Within DFT (LDA), CuLi3Cl4 [R3m] is found to have a Debye temperature (elastic) of 214.3 K. PbSi3CGe3 [R3m] was studied in PET-OMat-S (machine-learned potential), where its formation energy from the elements equals 0.30 eV/atom. Within PBEsol+U, BeZn2CdTe4 [P-42m] is found to have a m_e* of 0.12 m₀. Li3H3P2 [Pm] was studied in N12, where its frequency of the lowest Γ-point optical mode (negative values denote imaginary frequencies) equals -207.2 cm⁻¹, its ⟨ε_∞⟩ equals 4.342 and its orientationally averaged refractive index in the long-wavelength limit equals 2.084. NaCl-type hafnium(IV) carbide (+3% biaxial strain in the (111) plane) was studied in SG4, where its atomic volume equals 12.7 Å3/atom. NiZr2Si2 [Immm] was studied in BEEF-vdW, where its atomic volume equals 16.1 Å3/atom. NbHfC2 [P4/mmm] was studied in PET-OMAD-S (machine-learned potential), where its atomic volume equals 11.6 Å3/atom. ZrAgAl [P-6m2] (+0.75% uniaxial strain along [0001]) was studied in DFT-r2SCAN, where its DOS within ~0.2 eV of E_F equals 0.568 states/eV per atom, its mean magnitude of the group velocity on the Fermi surface equals 4.171 10⁵ m/s, its strain-induced change in total energy equals 0.234 meV/atom and its applied uniaxial stress (σ > 0 for tension) equals 0.762 GPa. CGe2Si2 [Imm2] was studied in DFT-PBEsol, where its atomic volume equals 16.7 Å3/atom. Within DFT-r2SCAN, Co6MoNb [P4/mmm] is found to have an atomic volume of 11.8 Å3/atom. Within rev-vdW-DF2, TiCu3LiTe4 [P-43m] (+4.5% biaxial strain in the (111) plane) is found to have a frequency of the lowest Γ-point optical mode (negative values denote imaginary frequencies) of 52.22 cm⁻¹. Within DFT-r2SCAN, Ba2NF [R-3m] (remark: without LO-TO splitting) is found to have an ω_max(Γ) of 391 cm⁻¹. Within Stillinger-Weber (force field), HgCd3STe3 [Amm2] is found to have a frequency of the lowest Γ-point optical mode (negative values denote imaginary frequencies) of 52.45 cm⁻¹. Within WC, NiCoLiGe [F-43m] is found to have a DOS within ~0.4 eV of E_F of 0.544 states/eV per atom. K4STe [R-3m] was studied in DFT-HSE06, where its calculated E_g^dir equals 2.783 eV. SrCaGe2Se4 [P2/m] (+2.4% biaxial strain in the (001) plane) was studied in r²SCAN+rVV10, where its atomic volume equals 26.0 Å3/atom.